Si3N4 [P63/m, hexagonal], β-Si3N4-type phase, compressive loading in the [0001] direction, remaining stresses relaxed to zero | PBEsol | compressive load per unit instantaneous area at 0.8% axial shortening 4.02 GPa | compressive load per unit instantaneous area at 2% axial shortening 10.3 GPa | compressive load per unit instantaneous area at 4% axial shortening 21.8 GPa | compressive load per unit instantaneous area at 6% axial shortening 34.3 GPa | compressive load per unit instantaneous area at 8% axial shortening 48.2 GPa | compressive load per unit instantaneous area at 10% axial shortening 63.5 GPa
SiO2 [P3121], α-quartz structure, in compression along [2-1-10], other stresses relaxed | RPBE | compressive load per unit instantaneous area at 12% axial shortening 10.3 GPa | compressive load per unit instantaneous area at 14% axial shortening 12.0 GPa | compressive load per unit instantaneous area at 16% axial shortening 13.5 GPa | compressive load per unit instantaneous area at 18% axial shortening 14.6 GPa | compressive load per unit instantaneous area at 20% axial shortening 14.8 GPa | compressive load per unit instantaneous area at 21% axial shortening 14.6 GPa
InP [F-43m, cubic], under [110] uniaxial compressive stress | PBEsol (remark: past the first instability in r2SCAN) | compressive load per unit instantaneous area at 14% axial shortening 15.5 GPa | compressive load per unit instantaneous area at 16% axial shortening 17.7 GPa | compressive load per unit instantaneous area at 17% axial shortening 18.6 GPa | compressive load per unit instantaneous area at 18% axial shortening 18.8 GPa | compressive load per unit instantaneous area at 19% axial shortening 18.5 GPa | compressive load per unit instantaneous area at 20% axial shortening 15.5 GPa